Simulation summary

[rev-vdW-DF2] a 6-atom Sn cluster on Si(111), with one H on each top Si atom, lowest form found, unreacted with the surface (remark: the same calculation in r2SCAN+rVV10 missed its lab check; the intact adatom is only metastable; rests on an intact structure that is metastable against reacting with the surface): energy to remove one atom from the cluster as an isolated adatom = 2.73 eV
[PBEsol] Mn_4 cluster on monolayer MoSe2, lowest form found, unreacted with the surface (remark: the same calculation in r2SCAN+rVV10 missed its lab check; rests on an intact structure that is metastable against reacting with the surface): energy to remove one atom from the cluster as an isolated adatom = 1.50 eV, energy required to break up into separate 2- and 2-atom clusters on the surface = 2.39 eV
[r2SCAN+rVV10] a 4-atom Sb cluster on bare ZrN(100), lowest form found, unreacted with the surface (remark: this method missed its lab check; the program warned about an electronic state): energy to remove one atom from the cluster as an isolated adatom = 0.29 eV
[PBEsol] a 3-atom Bi cluster on bare RuO2(110), lowest form found, unreacted with the surface (remark: the same calculation in r2SCAN+rVV10 missed its lab check; includes a change of the slab's own moment; the slab's magnetism may be an artefact): energy to remove one atom from the cluster as an isolated adatom = 0.56 eV
[PBEsol] Mg_5 on unpassivated Ge(100) p(2×2) (buckled-dimer reconstruction), lowest form found, unreacted with the surface (remark: the same calculation in r2SCAN+rVV10 missed its lab check; an atom lies within the surface; may include a change of the surface itself; a larger cell may hold a lower, longer shape; the flat form isn't level): energy to remove one atom from the cluster as an isolated adatom = 0.41 eV